First-principles data

Formula  Symmetry  System  Method  Remark  Result
monoclinic CaV2O6  #15  (001) facet, film 5.6 angstroms in thickness  HSE  -  mean nearest-neighbour (NN) spacing 1.719 Å; film thickness measured between the outermost atomic centers 7.338 Å; separation of the closest pair of atoms 1.565 Å
hexagonal Sc6RhAs2  #189  (10-10) facet, film 12.7 angstroms in thickness  HSE  doubtful: it includes the strain energy of another functional's geometry  surface energy σ 0.85 J/m^2
Zr2Sn3S3Se7  Cm  sheet, 1 layer  HSE06+D3(BJ)  doubtful: this k-mesh is coarse for a metal  E_vac − E_CBM 5.75 eV
tetragonal TaWN  #129  (100) facet, film 7.7 angstroms in thickness  r2SCAN+SOC  doubtful  mean density of states in a window of roughly ±0.2 eV centred on EF 0.554 states/eV per atom